Simulation summary

Q: What does scalar-relativistic Hartree-Fock give for the isolated neutral Mg–Mo diatomic system (lowest electronic state found, relative to the separate atoms) (remark: not checked against measurements)?
A: The two-body interaction energy at 0.5 Å separation is 1012.1 eV, the two-body interaction energy at 0.6 Å separation is 560.9 eV, the two-body interaction energy at 0.7 Å separation is 336.9 eV, the two-body interaction energy at 0.8 Å separation is 219.2 eV, the two-body interaction energy at 0.9 Å separation is 148.4 eV and the two-body interaction energy at 1 Å separation is 101.6 eV.

Task: estimate the r²SCAN+rVV10 result for the reaction Ru(EtCp)2 → C14H17Ru* + H* (by C-H scission; Ru(EtCp)2 = bis(ethylcyclopentadienyl)ruthenium) at a full inhibitor layer of pivalic acid (bound by tBuCOOH → C5H9O2* + ½ H2; 3.4 per nm²) on Cu(111) (clean surface) (1.48 nm² cell) (remark: an unconfirmed saddle; the inhibitors move aside, over an unknown barrier).
Answer: d_TS(C–H), reacting atoms 1.86 Å, d_TS(H–Cu), reacting atoms 1.60 Å and d_TS(C–Cu), reacting atoms 2.20 Å

Task: estimate the transition-state theory on r²SCAN+rVV10 result for the reaction O-H* + InMe3 → O-InMe2* + CH4 (InMe3 = trimethylindium) on amorphous SiO2 surface with an OH density of 4.1 nm⁻² (1.45 nm² cell, gas at 10 Pa) (remark: not checked against measurements; one patch of a glass that a learned potential made; the slab has a lower form).
Answer: −k_B d ln k_des/d(1/T) of the gaseous product at 250 °C 0.06 eV, log10 of the prefactor of desorption of the gaseous product in s⁻¹ at 250 °C 13.2 and common logarithm of k_des in s⁻¹ for the volatile product at 250 °C 12.6

Task: estimate the r²SCAN-D4//rev-vdW-DF2 result for solid Cu(thd)2 (molecular crystal, space group P21/c, 2 formula units per primitive cell) (remark: the same calculation in rev-vdW-DF2 missed its lab check on differences between like compounds).
Answer: electronic sublimation energy (no vibrational corrections) 135.2 kJ mol⁻¹, ΔH_sub(298 K) 131.9 kJ mol⁻¹ and D4 vdW part of the vibrationless sublimation energy 90.7 kJ mol⁻¹

Task: estimate the scalar-relativistic CCSD(T) result for an isolated pair of neutral Mg and Fe atoms (lowest electronic state found, relative to the separate atoms) (remark: not checked against measurements).
Answer: two-body interaction energy at 0.45 Å separation 855.7 eV, two-body interaction energy at 0.5 Å separation 627.0 eV, two-body interaction energy at 0.6 Å separation 362.3 eV, two-body interaction energy at 0.7 Å separation 225.7 eV, two-body interaction energy at 0.8 Å separation 144.3 eV and two-body interaction energy at 0.9 Å separation 90.99 eV

Task: estimate the PBE0-D3(BJ)//ωB97X-D3(BJ) result for dissociative electron ionization of gaseous Mn(allyl) to Mn⁺, an allyl radical and 2 electrons (remark: not checked against measurements).
Answer: 0 K thermochemical limit for the reaction 8.41 eV

Q: What does RPBE//rev-vdW-DF2 give for the dissociation of adsorbed HF into adsorbed F and H on Si-terminated TaSi2(10-12) (remark: not checked against measurements)?
A: The reaction energy for separately adsorbed reactants and products is -1.17 eV.

Task: estimate the ωB97M-V//ωB97X-D3(BJ) result for gaseous HfCl3(OtBu) (name: (tert-butoxo)trichlorohafnium).
Answer: energy of the optimised cation relative to the vertically ionised molecule -0.83 eV

Task: estimate the GGA-PBEsol result for the jump of one solute Ga atom into a neighboring Mo vacancy in Mo in Im-3m (2.73 Å jump with fractional vector 0.5, 0.5, 0.5) (remark: not checked against measurements).
Answer: migration barrier 0.37 eV

Q: What does r²SCAN+rVV10 give for wurtzite AlN doped with 16.7% Y on the cation sites ((0001) film at -3% biaxial strain, one quasi-random Al40Y8N48 cell) (remark: not checked against measurements)?
A: The longitudinal sound velocity v_33^D is 9.73 km/s.

Task: estimate the r²SCAN result for an In atom (bonded to 5 O; 2.82 Å from the defect) at interstitial H (charge -1; as H on metal; nearest metals Zn at 1.8 Å, In at 1.9 Å, Zn at 2.7 Å, Ga at 2.7 Å and In at 2.8 Å) in amorphous InGaZnO4 with a low mass density of 5.24 g cm⁻³ (remark: such values missed their lab check, which had only other elements; a learned potential made the glass; usually not the lowest form at this charge; includes a lasting rearrangement of the glass).
Answer: ¹¹⁵In C_Q 293 MHz and quadrupole asymmetry parameter η 0.43

Q: What does ωB97M-V//ωB97X-D3(BJ) give for the gas-phase ion-pair dissociation e⁻ + WO2Cl2 → WOCl2⁺ + O⁻ + e⁻ (remark: not checked against measurements)?
A: The 0 K thermochemical limit for the reaction is 14.17 eV.

Task: estimate the B2GP-PLYP-D3(BJ)//ωB97X-D3(BJ) result for the gas-phase dissociative ionization e⁻ + In(iPr)3 → In(iPr)2⁺ + iPr + 2 e⁻ (remark: not checked against measurements).
Answer: 0 K thermochemical limit for the reaction 7.69 eV

Q: What does CCSD(T)//PBE0-D3(BJ) give for the gas-phase reaction GeH3(CF3) → GeH2(CF3) + H?
A: The BDE_298 is 361.4 kJ mol⁻¹.

Q: What does r²SCAN on r²SCAN+rVV10 geometries give for the reaction Si-O + H2O → Si-OH + H-O of one molecule with one Si-O bond in SiO2 glass with six Si atoms per OH group (represented by Si36O75H6) (at one 1.62 Å bond picked as typical, with the attacked Si bonded to 4 O, and the leaving O to 2 Si at an angle of 131° to the bond) (remark: barely checked against measurements; the glass is a bond-switching model; probably about 0.2 eV too low, to judge by coupled cluster on molecules)?
A: The transition state energy E_TS (referenced to the free gas and pristine glass) is 1.38 eV and the E_a (from the molecule's lowest state next to the bond) is 1.48 eV.

Q: What does ωB97M-V/C-PCM//B3LYP-D4 with no outer waters and a literature proton hydration energy give for [Ag(NH3)(H2O)3]⁺(aq) ⇌ [Ag(NH3)(OH)](aq) + 2 H2O + H⁺(aq) (remark: the same calculation in ωB97M-V/SMD missed its lab check)?
A: The acid ionization constant (pK_a) at 25 °C is 10.0.

Q: What does r²SCAN with spin–orbit coupling give for Al3 Zr4 in P6/mmm, No. 191 (remark: not checked against measurements)?
A: The resistivity–mean free path product for transport along a, constant-λ approximation is 21.9 ×10⁻¹⁶ Ω m², the ρ₀λ product along c (constant mean free path approximation) is 12.2 ×10⁻¹⁶ Ω m² and the direction-averaged ρ₀λ product (constant mean free path approximation) is 17.3 ×10⁻¹⁶ Ω m².

Task: estimate the a collision-limit estimate on ωB97M(2)//PBE0-D3(BJ) result for the gas-phase reaction GaH2(CF3) → GaH(CF3) + H (remark: not checked against measurements).
Answer: upper limit of log10 k∞ (k∞ in s⁻¹) at 200 °C -20.8, upper limit of log10 k∞ (k∞ in s⁻¹) at 300 °C -14.2 and upper limit of log10 k∞ (k∞ in s⁻¹) at 400 °C -9.6

Task: estimate the harmonic transition-state theory on rev-vdW-DF2 result for the reaction WO2F2* → WOF2* + O* on Si-terminated tetragonal WSi2(112) (remark: this method missed its lab check on barriers).
Answer: log10 k_f(200 °C) in s⁻¹ -0.3, log10 k_f(300 °C) in s⁻¹ 2.0, log10 k_f(400 °C) in s⁻¹ 3.5 and common logarithm of the reaction probability per molecule striking the surface from the gas at 300 °C 0.0

Task: estimate the rev-vdW-DF2 result for Al(C2H5)2Cp adsorbed on Al/Ni-terminated NiAl(110) (remark: this method missed its lab check; some starts fell apart, so it may be short-lived).
Answer: formation energy (against Al(C2H5)2Cp(g)) -1.36 eV and E_form (ref. Al(s), CH4(g), H2(g)) 7.27 eV

Task: estimate the HSE06 on r²SCAN geometries (VASP) result for Sn on As's site at the intrinsic stacking fault on (111) in InAs in F-43m (charge -1) (remark: not checked against measurements; uncertain by about 0.005 eV from the potential step across the fault).
Answer: dopant segregation energy at the site closest to the fault plane, taken from the side of the polar fault with the lower dopant energy, negative values meaning segregation is favored 0.019 eV and dopant segregation energy at the most favorable site near the fault, taken from the side of the polar fault with the lower dopant energy, negative values meaning segregation is favored 0.005 eV

Task: estimate the B2GP-PLYP-D3(BJ)//ωB97X-D3(BJ) result for the gas-phase dissociation Me2C=CH2 → CH3CCH2 + CH3 (parent molecule: isobutene) (remark: not checked against measurements).
Answer: BDE at 0 K 4.14 eV

Q: What does r²SCAN+rVV10 give for CF4 adsorbed on hydroxylated α-Al2O3(0001), with 15.3 bridging OH per nm² (coverage 0.73 per nm², intact)?
A: The minimum nonbonded F(ads)···H(surf) distance is 2.41 Å and the largest change in C–F bond distance upon adsorption is -0.003 Å.

Q: What does ωB97M-V//r²SCAN+rVV10 give for F adatom on H-terminated Ge(100)-(2×1) (one H per dimer atom) (coverage 0.78 per nm²) (remark: not checked against measurements; a bond of the surface opens)?
A: The adsorption energy (negative if bound) is -3.12 eV and the energy of adsorption from half an isolated F2 molecule is -2.30 eV.